Computed values

Task: estimate the DFT (r2SCAN) result for the (11-20) surface of TaW3N4 in P-6m2 (7.2 Å film).
Answer: computed E_gap 0.0 eV

Q: What does vdW-DF3-opt1 give for the (100) Ag2SnS2Se surface in Cmc2_1, No. 36 (6.1 Å thin film)?
A: The computed E_gap is 1.6 eV.

Task: estimate the PBEsol+D3(BJ) result for the (110) Zn2OSe surface in I-42d, No. 122 (3.6 Å thin film).
Answer: computed E_gap 2.6 eV

Q: What does HISS give for TaTe2Br2 in C2/m, No. 12?
A: The computed E_gap is 0.0 eV.

Task: estimate the HISS+SOC result for the (0001) Nb4W3 surface in R-3m, No. 166 (19.4 Å thin film).
Answer: computed E_gap 0.0 eV

Q: What does hybrid DFT (HSE06) give for the (100) surface of Y2Au2Bi in P4/mbm (7.9 Å film)?
A: The computed E_gap is 0.0 eV.

Q: What does DFT (PBEsol) give for the (100) In2STe2 surface in Imm2, No. 44 (4.4 Å thin film)?
A: The computed E_gap is 1.3 eV.

Task: estimate the hybrid DFT (HSE06) result for the (110) La4YAu5 surface in P4/mmm, No. 123 (5.2 Å thin film).
Answer: computed E_gap 0.0 eV

Task: estimate the DFT (PBEsol) result for NiSn2 in Fm-3m, No. 225.
Answer: computed E_gap 0.0 eV

Q: What does hybrid DFT (HSE06) give for the (100) surface of CuClI in P-1 (12.1 Å film)?
A: The computed E_gap is 0.0 eV.

Q: What does hybrid DFT (HSE06) give for the (11-20) beta-strontium cyanamide surface in R-3m, No. 166 (3.9 Å thin film)?
A: The computed E_gap is 4.0 eV.

Task: estimate the DFT (r2SCAN) result for Ir2AgPt3Ni2Al8 in Amm2, No. 38.
Answer: computed E_gap 0.0 eV

Task: estimate the hybrid DFT (HSE06) result for the (11-20) surface of LaPtPdIn in R3m (9.2 Å film).
Answer: computed E_gap 0.0 eV

Task: estimate the DFT (r2SCAN) result for the (010) SrSbO2Cl surface in P2_1/m, No. 11 (8.3 Å thin film).
Answer: computed E_gap 3.6 eV

Task: estimate the DFT (PBEsol) result for Ti2NSb in P63/mmc.
Answer: computed E_gap 0.0 eV

Q: What does HSE12s give for the (001) surface of MnPt3Cu in Cmcm (7.7 Å film) (remark: not the ground state)?
A: The computed E_gap is 0.0 eV.

Task: estimate the hybrid DFT (HSE06) result for the (010) surface of BaSI in C2/m (6.4 Å film).
Answer: computed E_gap 3.2 eV

Task: estimate the HSE12s result for the (110) CaBi2O4 surface in Fdd2, No. 43 (8.2 Å thin film).
Answer: computed E_gap 2.6 eV

Task: estimate the hybrid DFT (HSE06) result for the (100) surface of BaAg2GaSn in P4/nmm (4.7 Å film).
Answer: computed E_gap 0.0 eV

Task: estimate the BLYP result for HfCoAl in P-62m, No. 189.
Answer: computed E_gap 0.0 eV

Q: What does DFT (r2SCAN) give for the (10-11) Ca4Se3 surface in R-3m, No. 166 (7.1 Å thin film)?
A: The computed E_gap is 0.0 eV.

Q: What does rMS-RPBEl give for the (101) surface of B11 TiAg in P4/nmm (13.5 Å film)?
A: The computed E_gap is 0.0 eV.

Task: estimate the DFT (PBEsol) result for the (10-10) Li3CeSb2 surface in P-3m1, No. 164 (3.9 Å thin film).
Answer: computed E_gap 0.0 eV

Task: estimate the r²SCAN+D4 result for the (100) GaAlNAs surface in Pmn2_1, No. 31 (3.5 Å thin film).
Answer: computed E_gap 2.4 eV